Crystal & Space group & Case & Theory & Remark & Result \\
\hline
aqueous-phase cathodic half-reaction [Co(OH)$_2$(H$_2$O)$_4$]⁺ + H⁺ + e⁻ → [Co(OH)(H$_2$O)$_5$]⁺ & - & - & PBE0-D3(BJ)/SMD//B3LYP-D4 with 12 explicit outer waters & the method's mean absolute error on like measurements is 0.19 V & standard reduction potential vs SHE 1.99 V \\
a-SiO$_2$ (4.1 OH/nm²) & - & reaction OH* + BuSH → SBu* + H2O (BuSH = butanethiol), 1.45 nm² surface unit cell & rev-vdW-DF2//r²SCAN+rVV10 & r2SCAN+rVV10 missed its lab check on barriers; one patch of a glass that a learned potential made; the slab has a lower form & activation barrier (from the adsorbed state) 1.58 eV; transition-state energy (relative to the separated reactants) 0.68 eV \\
gaseous Rh(PF3) & - & name: (trifluorophosphine)rhodium & ωB97X-D3(BJ) & - & Rh-P distance 2.097 Å \\
Ca:HfO$_2$ in the antipolar Pbca phase, 3.12 cation% Ca, with compensating V_O on 1.56% of O sites & - & in-plane lattice fixed to the polar phase's (001) plane at 0% biaxial strain, most stable orientation of this phase, one Hf$_{31}$CaO$_{63}$ special quasirandom structure & r2SCAN & not checked against measurements & energy relative to the polar Pca21 film -13.2 meV per formula unit \\
Al$_2$Cu & I4/mcm & In$_{\mathrm{Al}}$ center, rich limits from the elemental reference phases or the onset of spontaneous vacancy formation, neglecting secondary compound phases & PBEsol on r²SCAN geometries & not checked against measurements & solution energy (Cu-rich, In from bulk In) 0.34 eV; solution energy (Al-rich, In from bulk In) 0.60 eV \\
gas-phase dissociation AlMeBr2 → AlBr2 + CH3 & - & - & CCSD(T)//ωB97X-D3(BJ) & not checked against measurements & bond dissociation energy at 0 K 3.51 eV \\
gas-phase reaction TaH5 + H2O → TaH4(OH) + H2 & - & - & CCSD(T)//PBE0-D3(BJ) & not checked against measurements & reaction enthalpy at 298 K -203.5 kJ/mol \\
InGaZnO$_4$ in the amorphous phase & - & Ga atom (bonded to 4 O; 3.77 Å from the defect) at an O vacancy (charge +2; the missing O was bonded to 1 In and 2 Zn; nearest metals In at 2.2 Å, Zn at 2.4 Å, Zn at 2.5 Å, Ga at 2.7 Å and Ga at 2.8 Å) & r2SCAN & not checked against measurements; a learned potential made the glass; without the cell's charged background, about 0.2 eV higher per unit of positive charge; with the core hole its sign may differ & initial-state Ga 1s binding-energy shift (relative to its element's mean in the defect-free film) 0.55 eV; initial-state Ga 1s binding-energy shift (relative to the same atom without the defect) 0.17 eV \\
solution-phase reaction H$_2$O$_2$ + Al(OH)$_2$(OAl(OH)$_2$(H$_2$O))(H$_2$O) → Al(OH)$_2$(OOH)(H$_2$O) + Al(OH)$_3$(H$_2$O) (H2O solvent) & - & pure water as a continuum only, non-dissociated solutes at 1 mol/L & ωB97M-V/SMD//B3LYP-D4 & checked against only a few measurements & Gibbs energy of reaction at 25 °C 50.1 kJ/mol; electronic energy of reaction 64.4 kJ/mol \\
five-coordinate site of α-AlF$_3$(01$\bar{1}$2) & - & ligand transfer F* + BCl3 → Cl* + BFCl2, which hands Cl to a top Al atom (originally bonded to 5 F), surface unit cell of 1.92 nm² & r²SCAN+rVV10 & this method missed its lab check on barriers; a lower path may exist; the saddle may be that of another motion & activation barrier (from the adsorbed state) 0.46 eV; transition-state energy (relative to the separated reactants) -0.62 eV; reverse barrier (from the adsorbed products) 0.00 eV \\
aqueous conversion of [Fe(OH)2(H2O)3] (distorted trigonal bipyramidal, quintet) to [Fe(OH)2(H2O)] (trigonal planar, quintet) & - & stoichiometry completed with H₂O(l) & ωB97M-V/SMD//B3LYP-D4 with no outer waters & not checked against measurements & standard Gibbs energy change at 25 °C 17.5 kJ/mol \\
amorphous mixed oxide of indium, gallium and zinc in the atomic proportions 2:1:1 & - & O atom (bonded to 1 In, 1 Ga and 1 Zn; 3.04 Å from the defect) at an O vacancy holding two H (charge +2; as one H on metal and a hydroxyl; the missing O was bonded to 1 In, 1 Ga and 1 Zn; nearest metals Ga at 1.8 Å, Zn at 2.1 Å, In at 2.1 Å, Ga at 3.0 Å and Zn at 3.6 Å) & HSE06 on r²SCAN geometries & such values missed their lab check; a learned potential made the glass; includes a lasting rearrangement of the glass & quadrupole coupling C_Q of ¹⁷O 4.68 MHz \\
Ta(HN(CH3)2)(NH2) adsorbed on N-terminated ε-TaN(10-11) & - & - & optB88-vdW//rev-vdW-DF2 & the same calculation in rev-vdW-DF2 missed its lab check & formation energy (against Ta(s), CH4(g), NH3(g) and H2(g)) -0.51 eV \\
wurtzite GaN & P63mc & Ir on Ga's site & r2SCAN & - & distance from the Ir atom to its nearest neighbour, N (charge -1) 2.09 Å; displacement of the Ir atom from the lattice site (charge -1) 0.15 Å \\
perovskite CaTiO3 & - & (111) film at 0% biaxial strain, space group Pnma, pseudocubic axes a ≤ b ≤ c & r²SCAN+rVV10 & not checked against measurements; its symmetry isn't settled & lattice constant a 3.796 Å; lattice constant b 3.822 Å; lattice constant c 3.822 Å; volume per formula unit 55.44 Å³; mean bond angle at the anions that join octahedra 154.5 degrees; largest deviation of a cell angle from 90° 0.4 degrees \\
aqueous Hf–N bond cleavage by H$_2$O$_2$ (O–O bond intact) in the Hf(OH)$_3$-NHHf(OH)$_3$ cluster model of an oxidized hafnium nitride surface & - & 3 extra explicit H2O, [etchant] = 1 M, incoming ligand coordinates to the metal first & ωB97M-V/SMD//B3LYP-D4 & this method missed its lab check; in ωB97M-V/SMD it lies below a neighboring minimum, so is no barrier from that side; includes the metal's uptake of water; the metal may hold too few waters; forms with a further bridge, which can be much lower, were left out & Gibbs energy of the second transition state relative to the separated reactants (Hf-O forms and H transfer, 25 °C) -171.1 kJ/mol \\
cubic BAs & F$\bar{4}$3m & Fe$_{\mathrm{B}}$ center, charge state q = 0, spin S = 1/2, defect density 1×10²⁰ cm⁻³ & r²SCAN + T-matrix and Boltzmann transport & this method missed its lab check; leaves out scattering by the defect's spin or reorientation; rough, as its spin state depends on the k-points & mean phonon-defect scattering rate from the force-constant change alone (1.5 THz) 130 ns⁻¹; mean phonon-defect scattering rate from the force-constant change alone (2 THz) 620 ns⁻¹; mean phonon-defect scattering rate from the force-constant change alone (3 THz) 76 ns⁻¹; mean phonon-defect scattering rate from the force-constant change alone (4 THz) 73 ns⁻¹; mean phonon-defect scattering rate from the force-constant change alone (6 THz) 75 ns⁻¹; mean phonon-defect scattering rate from the force-constant change alone (8 THz) 59 ns⁻¹ \\
NiSi$_2$ & Fm$\bar{3}$m & freestanding NW (wire axis ∥ [110], D = 1.34 nm), Ni$_{14}$Si$_{27}$ per period, 41 atoms in total & PBEsol on rescaled r²SCAN geometries & not checked against measurements & excess energy over the bulk crystal (0 K, surplus atoms referred to Ni metal) 0.376 eV/atom; excess energy per nominal surface area (0 K, surplus atoms referred to Ni metal) 1.54 J/m² \\
Ru(0001) with 25% of its top-layer atoms replaced by Al & - & - & PBEsol & the added element's arrangement is assumed & d-band centre of top-layer Ru relative to the Fermi level -1.40 eV \\
adsorbed cobalt cluster of 4 atoms on the clean Ti-terminated TiN(111) surface & - & unreacted adsorbed state & r²SCAN+rVV10 & this method missed its lab check; the slab's magnetism may be an artefact; its magnetic state differs between methods & energy of the heaped or upright form less the flat-lying form 1.62 eV \\
rutile SnO$_2$ & - & vanadium at the Sn position, q = +1, w/o free-carrier scattering, directional avg. & PBEsol (partly with r²SCAN force constants) + T-matrix and Boltzmann transport & the same calculation in r2SCAN missed its lab check on dopants that give free carriers; the defect's scattering is probably a little low; the change in the bonds probably reaches beyond the atoms calculated & threshold defect concentration (lowering the lattice thermal conductivity at 300 K by 10%) 3.2e+19 cm⁻³; threshold defect concentration (lowering the lattice thermal conductivity at 300 K by 50%) 4.8e+20 cm⁻³ \\
thermal ALD of Mo on Mo(110) using MoI$_4$ followed by AlH$_3$(N(CH$_3$)$_3$) & - & doses: 10 Pa for 2 s then 100 Pa for 10 s, with 5 s purges & a mean-field microkinetic model on rev-vdW-DF2 (worse than guessing on published processes) & this model missed its lab check; some by-products' volatility is assumed; saturation is unsure, as dense layers rebuild the surface; by-products leave only because the model's crowding weakens their binding; the cycles deposit an excess of the co-reactant's metal, off the film's composition; the co-reactant alone keeps depositing its own metal & net Mo growth per cycle (200 °C) 24 atoms/nm² \\
bare (0001) surface of α-Al$_2$O$_3$ & - & band of the symmetric C-H stretch of CH3 bonded to Si (3 modes per cell) at the reacting site after the step SiMe3(NMe2) → SiMe3* + NMe2*, 1.4 nm² supercell & PBEsol & not checked against measurements; the product may have lower forms; rough, from few k-points & infrared intensity (per cell, summed over both in-plane directions) 32 km/mol \\
the gas-phase dissociation ZnH(OiPr)⁺ → ZnH⁺ + OiPr & - & - & ωB97M-V//ωB97X-D3(BJ) & not checked against measurements & dissociation energy at 0 K 2.59 eV \\
amorphous ternary oxide containing indium and gallium in a mole ratio of 1 to 2 & - & O atom (bonded to 1 In and 2 Ga; 3.66 Å from the defect) at an O vacancy holding one H (charge +1; as H on metal; the missing O was bonded to 1 In and 3 Ga; nearest metals Ga at 2.1 Å, Ga at 2.1 Å, In at 2.2 Å, Ga at 2.4 Å and Ga at 3.2 Å) & r2SCAN & such values missed their lab check; a learned potential made the glass & quadrupole coupling C_Q of ¹⁷O 4.41 MHz; field-gradient asymmetry η 0.60 \\
layered h-AlN (constrained flat) with 8.33% La on the cation sublattice and the dopants successively filling adjacent c-planes & - & Al$_{44}$La$_4$N$_{48}$ supercell, zero stress & r2SCAN & not checked against measurements & lattice constant a 3.371 Å; lattice constant c 4.364 Å \\
InSb & - & F$_{\mathrm{Sb}}$ center, each chemical potential set to the energy per atom of the pure element & r²SCAN+rVV10 with HSE06 band edges & an unsure finite-size correction; not checked against measurements & formation energy with Fermi level in mid gap -1.58 eV; most stable charge with Fermi level in mid gap 0.00 e \\
gaseous RuO & - & name: ruthenium monoxide & ωB97X-D3(BJ) & - & Ru-O distance 1.690 Å \\
H atom loss on electron ionization of gaseous (CF$_3$)$_2$CHOH leaving a rearranged CF$_3$CH(O)CF$_3$⁺ cation and 2 free electrons & - & parent molecule: hexafluoroisopropanol & PBE0-D3(BJ)//ωB97X-D3(BJ) & - & thermochemical threshold energy at 0 K 12.65 eV \\
amorphous mixed oxide of indium, gallium and zinc in the atomic proportions 2:1:3 & - & O atom (bonded to 3 In and 1 Ga; to 2 In and 1 Ga without the defect; 2.68 Å from the defect) at an O vacancy holding two H (charge 0; as two H on metals; the missing O was bonded to 1 In, 1 Ga and 2 Zn; nearest metals Ga at 1.9 Å, Zn at 2.1 Å, Zn at 2.1 Å, In at 2.4 Å and Zn at 3.3 Å) & r2SCAN & such values missed their lab check; a learned potential made the glass; the sign means little, as η is near 1 & quadrupole coupling C_Q of ¹⁷O 3.20 MHz; field-gradient asymmetry η 0.96 \\
antiparallel bilayer of WS2 on MoS2 sliding from AbA BaB to AbA CbC stacking & - & bottom-up stacking notation, uppercase anions, strained into a commensurate 1×1 cell & r²SCAN+rVV10 & not checked against measurements & sliding barrier (out of AbA BaB stacking) 21.38 meV per unit cell; sliding barrier per area (out of AbA BaB stacking) 2.453 meV/Å²; sliding barrier (out of AbA CbC stacking) 5.11 meV per unit cell; peak interlayer shear stress (out of AbA BaB stacking) 553 MPa \\
the gas-phase dissociation CrO2Me2 → Cr(O)Me2 + O & - & - & r²SCAN-D4//ωB97X-D3(BJ) & not checked against measurements; the double hybrid and the other functionals disagree & bond dissociation energy at 0 K 5.68 eV \\